crystal & system & functional & isotropic ¹¹B hyperfine coupling a [MHz] & axial ¹¹B hyperfine coupling b (A∥ = a + 2b) [MHz] & quadrupole coupling eQVzz/h of ¹¹B [MHz] & net spin on the atom (in its Voronoi cell) [electrons] \\
\hline
h-BN & nearest-neighbor N$_{B}$–C$_{B}$ pair, at the measured lattice, charge 0, spin 1/2, about C1 symmetry, nucleus: B with 3 N at 1.46 to 1.48 Å, 2.5 Å from the atom with the most spin & DD-PBE0 on HSE06 geometries & 13.5 & 3.05 & 3.32 & 0.046 \\